DFT results

[Boltzmann equation in r2SCAN+rVV10] Y4Te2SeS4 (space group C2/m): share of the lattice thermal conductivity that is tunnelling between modes at 300 K by the Boltzmann equation in r2SCAN = 5.61 %, ratio of the best direction's lattice thermal conductivity to the worst's at 300 K by the Boltzmann equation in r2SCAN = 1.22, lattice thermal conductivity in its worst direction at 300 K by the Boltzmann equation in r2SCAN = 2.68 W/(m K), mean width of the phonons, as a share of their frequency, at 300 K by the Boltzmann equation in r2SCAN = 1.64 %, mean lattice thermal conductivity in r2SCAN with dispersion forces at 300 K = 2.97 W/(m K)